DFT results

| Crystal | Symmetry | Case | Functional | Remark | Result |
|---|---|---|---|---|---|
| GaInNAs(11-20) surface | R3m, rhombohedral | film thickness 7.4 Å | r2SCAN | - | valence band maximum below the vacuum level 5.02 eV |
| SnAu5Y6 | Cmmm, orthorhombic | neutral Y self-interstitial, pure-element reservoirs, 36-atom supercell | r²SCAN+SOC | - | E_form 2.57 eV |
| MnMg3N3 | P3, trigonal | neutral Mn antisite on the Mg site, pure-element reservoirs, 42-atom supercell | PET-OMat-S (machine-learned potential) | - | E_form 1.18 eV |
| RbFr2Sb | P6_3/mmc, hexagonal | - | HSE06 | - | calculated max. energy gap near EF 0.301 eV; calculated energy gap between occupied and unoccupied states 0.301 eV |
| Cd5PbS3Se3 | Cm, monoclinic | neutral S vacancy (next to 4 Cd), pure-element reservoirs, 36-atom supercell | MACE-MPA-0+D3(BJ) (machine-learned potential) | - | E_form 2.65 eV |
| V2Bi4O11 | P-1, triclinic | neutral O vacancy (site 4 of 6), pure-element reservoirs, 34-atom supercell | LDA | doubtful: it includes the strain energy of another functional's geometry | E_form 5.69 eV |
| AlCo3Ti2 | P4/mmm, tetragonal | neutral Al vacancy, pure-element reservoirs, 24-atom supercell | PET-OMat-S (machine-learned potential) | - | E_form 2.84 eV |
| Ge4Se3Te | P2_1/m, monoclinic | - | rev-vdW-DF2 | - | harmonic average of the effective mass of holes over crystal directions 0.392 m₀ |
| SrCaTi2N4 | P4mm | neutral Sr interstitial, 32-atom cell | HSE06 | doubtful | total spin moment ms of the cell 0.500 μ_B; largest local magnetic moment (spin contribution) 0.113 μ_B |
| Cu2NiCo(11-20) surface | P3m1, trigonal | film thickness 6.2 Å | PBEsol | - | total magnetic moment per atom 0.60 μB per atom |
| Zn2CdSTe2 | P3m1, trigonal | neutral Cd vacancy, 24-atom host supercell | HSE06 | - | calculated max. energy gap near EF 2.123 eV; calculated energy gap between occupied and unoccupied states 0.000 eV |
| Cd2PbCs2Se4 | C2/m, monoclinic | - | HSE06 | - | calculated bandgap energy 2.24 eV |
| Ni2Co3Fe(11-20) surface | P3m1, trigonal | film thickness 3.7 Å | EAM (force field) | - | surface formation energy 2.15 J m⁻² |
| In3RhIr2Mg3(10-10) surface | P-62m, hexagonal | film thickness 13.2 Å | PBEsol | - | surface formation energy 1.41 J m⁻² |
| VFePt2 | P4/mmm | neutral V vacancy, 32-atom cell, from the pure elements | PBEsol | doubtful | E_form 1.80 eV |
| SrBaS2O8 | P-3m1, trigonal | substitutional Se impurity at the S site, 1/6 substitution | HSE06 | - | calculated max. energy gap near EF 6.641 eV; calculated energy gap between occupied and unoccupied states 6.641 eV |